First-principles data

CaPt6B4 [P-3m1, trigonal] | r²SCAN+rVV10 | V/N: 15.3 Å³ per atom
YPd3Be2 [P6/mmm, hexagonal] | r²SCAN | V/N: 14.8 Å³ per atom
Na2BaZn [Fm-3m, cubic] | r²SCAN | V/N: 32.8 Å³ per atom
Cd5O4(OH)2 [P-3m1, trigonal] | r²SCAN+D4 | V/N: 11.8 Å³ per atom
BaMgIn3 [I-4m2] | GGA-PBEsol | V/N: 28.5 Å³ per atom
LiBe3AlS5 [Pna2_1, orthorhombic] | r²SCAN | V/N: 16.4 Å³ per atom
KLiZn2Bi2 [P-3m1] | r²SCAN | V/N: 26.9 Å³ per atom
NaLaMgTeO6 [R3, rhombohedral] | r²SCAN | V/N: 12.0 Å³ per atom